Calculated properties

At the HISS level, the C interstitial near the SiO$_2$/4H-SiC(11$\bar{2}$0) interface (d = 0.7 Å into a-SiO$_2$ (interface 2), coordination 1 C + 1 O for charge +2 and 1 O + 2 Si for charge -2) (remark: one site in one model; includes a wider rearrangement of the stack; the same calculation in HSE06 missed its lab check) shows a transition level above valence band of 4H-SiC (+2/0) of 1.28 eV and a transition level above valence band of 4H-SiC (0/-1) of 3.41 eV.

According to TASK, the C vacancy near the interface of an Al$_2$O$_3$ layer on 4H-SiC(0001) (Al$_2$O$_3$ on C-face 4H-SiC(000$\bar{1}$), interface 2, 5.9 Å deep in the 4H-SiC, site with 4 Si neighbours) (remark: one site in one model; the same calculation in HSE06 missed its lab check) has a transition level above valence band of 4H-SiC (+2/+1) of 1.31 eV, a transition level above valence band of 4H-SiC (+1/0) of 1.40 eV and a transition level above valence band of 4H-SiC (0/-2) of 2.49 eV.